formula, symmetry, system, method, remark, result
Ti10Al3Sb3, P-62m, "As substituting for Sb, 1 in 6", SCAN+rVV10, -, mean density of states in a window of roughly ±0.4 eV centred on E_F 0.776 states/eV per atom
tetragonal intermetallic CaMg₄Au₂, #136, -, revTPSS, -, mean density of states in a window of roughly ±0.4 eV centred on E_F 0.408 states/eV per atom
rhombohedral vanadium hafnium tantalum carbide V₂HfTa₂C₅, #160, -, r2SCAN-L, -, mean density of states in a window of roughly ±0.4 eV centred on E_F 0.381 states/eV per atom
cubic intermetallic La₄Sn₃, #220, -, r2SCAN+SOC, "doubtful: the average over energy may be far from the value at the Fermi level itself, and can even change the other way", mean density of states in a window of roughly ±0.4 eV centred on E_F 0.484 states/eV per atom
tetragonal intermetallic Pd₃Au₄Bi, #139, -, LDA, -, mean density of states in a window of roughly ±0.4 eV centred on E_F 0.510 states/eV per atom
Ti3In, Pm-3n, "neutral Ti-on-In antisite, 32-atom cell", HSE06, -, mean density of states in a window of roughly ±0.4 eV centred on E_F 0.851 states/eV per atom
tetragonal intermetallic Sc₂CoGa, #123, -, HSE12, -, mean density of states in a window of roughly ±0.4 eV centred on E_F 0.305 states/eV per atom; spin polarization ratio near the Fermi energy 23.34 %; largest atomic spin magnetic moment 1.813 Bohr magnetons
Nb4InGaB2, P-6m2, "Cd substituting for In, 1 in 4", r2SCAN+rVV10, -, mean density of states in a window of roughly ±0.4 eV centred on E_F 0.323 states/eV per atom
hexagonal N1 S1 Sc2, #194, -, HSE06, -, mean density of states in a window of roughly ±0.4 eV centred on E_F 0.301 states/eV per atom
Cr3Si-type Nb₃Al, -, "yttrium-for-niobium substitution, 1-in-24 replacement", HSE06, -, mean density of states in a window of roughly ±0.4 eV centred on E_F 0.824 states/eV per atom
Ca2PdNi3As4, P-4m2, "neutral Ca vacancy, 30-atom cell", PBEsol, -, mean density of states in a window of roughly ±0.4 eV centred on E_F 0.593 states/eV per atom
NaNi2In2, P-1, -, GAM, -, mean density of states in a window of roughly ±0.4 eV centred on E_F 0.680 states/eV per atom
rhombohedral intermetallic Y₃In₄, #148, -, r2SCAN+SOC, -, mean density of states in a window of roughly ±0.4 eV centred on E_F 0.604 states/eV per atom
TaPt2, Immm, "neutral Pt vacancy, 27-atom cell", r2SCAN+SOC, -, mean density of states in a window of roughly ±0.4 eV centred on E_F 0.525 states/eV per atom
1T-SiTe₂, -, "selenium-for-silicon substitution, 11.1% Se-doped", r²SCAN, -, mean density of states in a window of roughly ±0.4 eV centred on E_F 0.367 states/eV per atom
rhombohedral intermetallic Mg₂RhAl₃, #166, "iridium-for-rhodium substitution, 12.5% Ir-doped", BEEF-vdW, -, mean density of states in a window of roughly ±0.4 eV centred on E_F 0.360 states/eV per atom
rhombohedral TmC₃O₆H₃, #160, -, r²SCAN, -, mean density of states in a window of roughly ±0.4 eV centred on E_F 0.242 states/eV per atom; spin polarization ratio near the Fermi energy -99.84 %; largest atomic spin magnetic moment 1.937 Bohr magnetons
tetragonal intermetallic Mg₃Au₂Zn, #123, "mercury-for-gold substitution, 1-in-16 replacement", optB88-vdW, -, mean density of states in a window of roughly ±0.4 eV centred on E_F 0.285 states/eV per atom
Pt2Se3Te, C2/m, -, r2SCAN+rVV10, -, mean density of states in a window of roughly ±0.4 eV centred on E_F 0.281 states/eV per atom
CrTi3TaC5, R3m, "W substituting for Cr, 1 in 4", r²SCAN, -, mean density of states in a window of roughly ±0.4 eV centred on E_F 0.264 states/eV per atom; spin polarization ratio near the Fermi energy 16.82 %; net spin magnetic moment per cell 6.579 Bohr magnetons; largest atomic spin magnetic moment 2.286 Bohr magnetons
hexagonal intermetallic Hf₆FeIn₂, #189, "silver-for-indium substitution, 1-in-6 replacement", PBEsol, -, mean density of states in a window of roughly ±0.4 eV centred on E_F 1.050 states/eV per atom
monoclinic gold indium bismuth antimonide Au₄In₄Bi₃Sb, #8, "neutral indium-on-gold antisite defect (next to 5 In and 3 Sb), simulation box of 36 atoms", r²SCAN, -, mean density of states in a window of roughly ±0.4 eV centred on E_F 0.381 states/eV per atom
rhombohedral B1 S3 Te4 Y8, #166, -, HSE06, -, mean density of states in a window of roughly ±0.4 eV centred on E_F 0.273 states/eV per atom
Ru9Ir7, P3m1, "Ag substituting for Ru (site 1 of 9), 11.1% Ag", PBEsol, -, mean density of states in a window of roughly ±0.4 eV centred on E_F 0.925 states/eV per atom